Simulation summary

r2SCAN+rVV10 predicts that the reaction O-Zr(NMe2)3* + O → O-Zr(NMe2)2(NMeCH2)* + OH (hydrogen abstraction by a radical; following O-H* + Zr(NMe2)4 → O-Zr(NMe2)3* + HNMe2; the grafted Zr is bonded to one O and one OH of the surface) on α-cristobalite SiO2(101) with 4.9 single silanols per nm² (1.63 nm² cell) (remark: not checked against measurements; other bonds change too; the starting surface has a lower form) has an E_rxn (separated products vs. separated reactants) of -1.34 eV.
r2SCAN ΔSCF on r2SCAN+rVV10 geometries predicts that a Ga atom (in C2H5Ga; bonded to C, and to 3 Pd of the surface) of reacted GaEt3 (split into C2H5Ga (on Pd) and 2 × C2H5 (on Pd)) on clean Pd(111) surface (surface concentration Γ = 0.95 nm⁻²) (remark: not checked against measurements; other products may be lower) has a ΔBE(Ga 2p3/2) + Φ(adsorbate-free surface), relative to Ga coordinated to 3 C in gaseous GaEt3 of -1.29 eV, an initial-state part of the Ga 2p3/2 shift (relative to Ga bonded to 3 C in gaseous GaEt3, after adding the adsorbate-free surface's work function) of 1.68 eV and a final-state (screening) part of the Ga 2p3/2 shift (relative to Ga bonded to 3 C in gaseous GaEt3, after adding the adsorbate-free surface's work function) of -2.97 eV.